Simulation summary

HSE06 hybrid DFT run on Sc5SeO4 in R-3m finished: formation energy = -2.6 eV per atom
PET-OMat-S (machine-learned potential) run on orthorhombic ordered In₀.₈₇₅Al₀.₁₂₅Sb in No. 38 finished: formation energy = -0.1 eV per atom
DFT (PBEsol) run on BaLaNiPO6 in Cm finished: volume = 11 Å³ per atom
r2SCAN meta-GGA run on hexagonal Mg₄IrPtIn₂ in No. 187 finished: volume = 19 Å³ per atom
DFT (PBEsol) run on monoclinic Na₆HgSn₂ in No. 12 finished: volume = 28 Å³ per atom
DFT (PBEsol) run on monoclinic ZnHg₂S₂Se in No. 5 finished: formation energy = -0.3 eV per atom
HSE06+D3(BJ) run on monoclinic C₁₄H₁₀N₄S₄ in No. 12, -3.6% strain along the [001] axis, no transverse cell relaxation finished: calculated band gap = 0.0 eV
r2SCAN meta-GGA run on rhombohedral ScPd₂Ga₄ in No. 166, uniaxial strain ε = -1% along [11-20] finished: density of states within about 0.2 eV of the Fermi level = 0.325 states/eV per atom, energy relative to the unstrained cell = 0.582 meV/atom, uniaxial stress, positive in tension = -1.123 GPa